| Compound | Space group | Case | Theory | Remark | Result |
|---|---|---|---|---|---|
| Zr₆BiSb₂O₆ | Fmmm, No. 69 | - | DFT-PBEsol | doubtful: it relaxed to a cell whose proportions differ from the given one's by over 8% | mean density of states in a window of roughly ±0.4 eV centred on EF 0.313 states/eV per atom; mixing enthalpy with respect to I4/mmm Zr₂BiO₂ and I4/mmm Zr₂SbO₂ 1.243 meV atom⁻¹ |
| LiBeSb | Cmc2₁, No. 36 | magnesium substituting for lithium (Mg_Li), site fraction 1/8 | r2SCAN+SOC | - | calculated max. energy gap near EF 0.361 eV; calculated E_LUMO − E_HOMO 0.000 eV |
| Sr₄Mg₃ | Cmmm, No. 65 | silver substituting for magnesium (Ag_Mg), site fraction 1/12 | DFT-r2SCAN | - | substitution energy 0.1 eV |
| K₃In₂Br₅ | I4/mmm, No. 139 | (110)-oriented surface, film 9.8 angstroms in thickness | DFT-HSE06 | - | E_vac − E_CBM 2.1 eV |
| HfTaS2Se2 | Cm | sheet, 1 layer | HSE06+D3(BJ) | - | mean density of states in a window of roughly ±0.2 eV centred on EF 0.312 states/eV per atom |
| SrSn3 | R-3m | Zr substituting for Sr (site 1 of 2), 1 in 8 | DFT-PBEsol | - | length of lattice vector a 6.770 Å; lattice parameter c 32.87 Å; avg. dopant–NN distance (12 neighbors) 3.310 Å; change in cell volume per atom -2.662 % |
| MnCr₂TeO₈ | Cmmm, No. 65 | - | DFT-PBEsol | not the ground state | polycrystalline longitudinal elastic wave velocity vl 7.601 km s⁻¹; speed of sound (shear waves, polycrystal) 4.109 km s⁻¹; Debye temperature ΘD from the average sound velocity 632.6 K |
| Ti₅Ru₄Ga | P4/mmm, No. 123 | - | DFT-HSE06 | - | mean density of states in a window of roughly ±0.4 eV centred on EF 0.343 states/eV per atom |